A 2D sheet of WReSe4 in #59 (1-layer) was studied in r²SCAN+D3(BJ), where its energy of cleavage equals 0.47 J m⁻².
Within PBEsol, In6Al2PtO8 in #225 is found to have a volume of 14.5 A^3/atom.
Within AM05, Ta substituting for Sn in ZnSnSb2 in I-42d (1 in 8) is found to have a total magnetization of the cell of 0.926 Bohr magnetons and a largest local magnetic moment (spin contribution) of 0.500 Bohr magnetons.
UFe2CSi in #63 was studied in PBEsol, where its E_f equals -0.42 eV/atom.